{"formula": "BaNi2S4", "sg": "P21/m", "xc": "DFT-r2SCAN", "K0 [GPa]": 56}
{"formula": "Ba₂Pd₅Ga₃", "sg": "Ibam, No. 72", "xc": "DFT-r2SCAN", "mean Bader effective charge QB of Ba [e]": 1.29, "mean Bader effective charge QB of Pd [e]": -0.69, "mean Bader effective charge QB of Ga [e]": 0.29}
{"formula": "CaPdBN", "sg": "P4/nmm, No. 129", "xc": "DFT-r2SCAN", "worst-axis ρ0λ [×10⁻¹⁶ Ω m²]": 217}
{"formula": "La₄AgGaO", "sg": "Cmcm, No. 63", "xc": "DFT-r2SCAN", "perceptual lightness L*": 77, "a*": 1, "b* coordinate in CIELAB colour space": 0.00, "chroma C*": 1}
{"formula": "CaTe₂", "sg": "I4/mcm, No. 140", "xc": "DFT-HSE06", "calculated lowest direct bandgap [eV]": 1.89, "calculated band gap in the presence of spin-orbit coupling [eV]": 0.59, "calculated Eg^dir (with SOC) [eV]": 1.76}
{"formula": "SrGeV2O8", "sg": "C2/m", "xc": "DFT-r2SCAN", "E_form [eV atom⁻¹]": -2.57}
{"formula": "YCuSbO", "sg": "P4/nmm, No. 129", "xc": "DFT-r2SCAN", "Re εr at 633 nm wavelength": 2.1, "imaginary relative permittivity (2nk) at 633 nm": 2.0}
{"formula": "Sr4Pd2Au", "sg": "Cm", "xc": "DFT-r2SCAN", "elastic stiffness constant C44 [GPa]": 19.3, "elastic stiffness constant C55 [GPa]": 12.9, "elastic stiffness constant C66 [GPa]": 22.2, "elastic stiffness constant C15 [GPa]": 0.3, "elastic stiffness constant C25 [GPa]": -0.8, "elastic stiffness constant C35 [GPa]": -4.4}
{"formula": "Mg2Ni3Ga4", "sg": "Fmmm", "xc": "DFT-r2SCAN", "Ni 3d orbital occupancy per atom": 8.9, "occupied Ni 3d band centre relative to EF [eV]": -1.97, "Ga 4s orbital occupancy per atom": 1.2, "occupied Ga 4s band centre relative to EF [eV]": -6.62, "Ga 4p orbital occupancy per atom": 2.5, "occupied Ga 4p band centre relative to EF [eV]": -3.80}
{"formula": "Nb₃VSe₆", "sg": "P6₃22, No. 182", "xc": "DFT-r2SCAN", "4d-projected local density of states at the Fermi level per eV per niobium atom": 0.084, "3d-projected local density of states at the Fermi level per eV per vanadium atom": 0.29, "4p-projected local density of states at the Fermi level per eV per selenium atom": 0.025}
{"formula": "Pd₈PtAl₂", "sg": "C2/m, No. 12", "xc": "DFT-r2SCAN", "interband ε2 at 3 eV": 12, "interband ε2 at 5 eV": 5.0}
{"formula": "Ba₂YTaO₆", "sg": "C2/m, No. 12", "xc": "DFT-r2SCAN", "mh* (3° from c) [m₀]": 2.4, "hole effective mass along the b axis [m₀]": 2.5, "hole effective mass at 3 degrees from the direction perpendicular to the bc plane [m₀]": 3.1}
{"formula": "YNi₂Al₂", "sg": "I4/mmm, No. 139", "xc": "DFT-r2SCAN", "E_form [eV atom⁻¹]": -0.59}
{"formula": "Y₂Ru₃Sn₅", "sg": "Ibam, No. 72", "xc": "DFT-r2SCAN", "perceptual lightness L*": 74, "a*": 1, "b* coordinate in CIELAB colour space": 0.00, "chroma C*": 1}
{"formula": "BaCa₂Au₃", "sg": "Cmmm, No. 65", "xc": "DFT-r2SCAN", "Ba 5p orbital occupancy per atom": 6.0, "occupied Ba 5p band centre relative to EF [eV]": -14.12, "Au 5d orbital occupancy per atom": 9.8, "occupied Au 5d band centre relative to EF [eV]": -4.68}
{"formula": "ScPd₉Sb₂", "sg": "P4/mmm, No. 123", "xc": "DFT-r2SCAN", "interband ε2 at 0.5 eV": 39, "interband ε2 at 0.75 eV": 60, "interband ε2 at 1 eV": 43, "interband ε2 at 1.25 eV": 36, "interband ε2 at 1.5 eV": 32, "interband ε2 at 2 eV": 30}